Simulation summary

rVV10 run on NbS5Se5W4 (Cm), 2D sheet, layer count 1 finished: enthalpy of formation = -0.64 eV atom⁻¹